Calculated properties

1. B4N2PAs (R3m), +2.4% uniaxial strain along [11-20]: SevenNet-l3i5 (machine-learned potential) V/N 8.8 Å3/atom